First-principles data

Hf$_{4}$InGaC$_{2}$ [P$\bar{6}$m2, no. 187] was studied in DFT-r2SCAN, where its EFG V$_{zz}$ (In) equals -25.7 ×10²¹ V/m², its asymmetry parameter of the electric field gradient at In equals 0.00, its magnitude of C$_{Q}$(In) equals 479 MHz, its highest nuclear quadrupole resonance frequency of indium equals 79.9 MHz, its EFG V$_{zz}$ (Ga) equals -17.1 ×10²¹ V/m² and its asymmetry parameter of the electric field gradient at Ga equals 0.00.
Sr3Ni2Sn4 [C2/m] was studied in DFT-r2SCAN, where its EFG V$_{zz}$ (Ni) equals 1.76 ×10²¹ V/m², its asymmetry parameter of the electric field gradient at Ni equals 0.03, its magnitude of C$_{Q}$(Ni) equals 6.88 MHz and its highest nuclear quadrupole resonance frequency of nickel equals 3.44 MHz.
Within DFT-r2SCAN, MgRuTeO6 [P42nm] is found to have an EFG V$_{zz}$ (Mg) of 0.65 ×10²¹ V/m², an asymmetry parameter of the electric field gradient at Mg of 0.23, a magnitude of C$_{Q}$(Mg) of 3.11 MHz, a highest nuclear quadrupole resonance frequency of magnesium of 0.922 MHz, an EFG V$_{zz}$ (Ru) of 18.0 ×10²¹ V/m² and an asymmetry parameter of the electric field gradient at Ru of 0.09.
CaB$_{8}$O$_{11}$(OH)$_{4}$ [P2$_{1}$, no. 4] was studied in DFT-r2SCAN, where its EFG V$_{zz}$ (Ca) equals -1.81 ×10²¹ V/m², its asymmetry parameter of the electric field gradient at Ca equals 0.81, its magnitude of C$_{Q}$(Ca) equals 1.79 MHz and its highest nuclear quadrupole resonance frequency of calcium equals 0.357 MHz.